1. Gd2CoSi2 [C2/m]: DFT-r2SCAN mean Gd Bader volume 18.5 Å3, mean Co Bader volume 15.6 Å3, mean Si Bader volume 22.0 Å3
2. TbTiGe [I4/mmm, #139]: DFT-r2SCAN mean Tb Bader volume 19.3 Å3, mean Ti Bader volume 14.9 Å3, mean Ge Bader volume 29.5 Å3
3. Mg$_4$IrIn$_3$ [P4/mmm, #123]: DFT-r2SCAN mean Mg Bader volume 7.1 Å3, mean Ir Bader volume 31.4 Å3, mean In Bader volume 34.9 Å3
4. EuHgSn [P6$_3$mc, #186]: DFT-r2SCAN mean Eu Bader volume 21.6 Å3, mean Hg Bader volume 29.9 Å3, mean Sn Bader volume 31.4 Å3
5. Ca$_2$Rh$_4$CuSb$_3$ [P$\bar{4}$m2, #115]: DFT-r2SCAN mean Ca Bader volume 14.0 Å3, mean Rh Bader volume 21.8 Å3, mean Cu Bader volume 14.8 Å3, mean Sb Bader volume 23.2 Å3
6. Mg$_8$Ag$_2$Au [C2/m, #12]: DFT-r2SCAN mean Mg Bader volume 8.2 Å3, mean Ag Bader volume 50.6 Å3, mean Au Bader volume 53.3 Å3
7. monoclinic UAg₂Na₂S₄ [#12]: DFT-r2SCAN mean Na Bader volume 10.3 Å3, mean Ag Bader volume 20.4 Å3, mean U Bader volume 19.4 Å3, mean S Bader volume 30.2 Å3
8. BaPoS$_3$ [Pnma, #62]: r²SCAN+rVV10 mean Ba Bader volume 28.0 Å3, mean Po Bader volume 22.2 Å3, mean S Bader volume 30.6 Å3
9. V$_6$Mo$_3$Ru [P2$_1$/m, #11]: DFT-r2SCAN mean V Bader volume 11.0 Å3, mean Mo Bader volume 17.9 Å3, mean Ru Bader volume 19.1 Å3
10. Sc$_2$Cu$_2$In [P4$_2$/mnm, #136]: DFT-r2SCAN mean Sc Bader volume 11.6 Å3, mean Cu Bader volume 19.9 Å3, mean In Bader volume 26.1 Å3
11. Y$_7$C$_2$NI$_{12}$ [P$\bar{1}$, #2]: r²SCAN+rVV10 mean Y Bader volume 15.7 Å3, mean C Bader volume 16.2 Å3, mean N Bader volume 15.0 Å3, mean I Bader volume 49.0 Å3
12. La$_5$AuGe$_3$ [P$\bar{6}$2m, #189]: DFT-r2SCAN mean La Bader volume 24.8 Å3, mean Au Bader volume 27.9 Å3, mean Ge Bader volume 34.7 Å3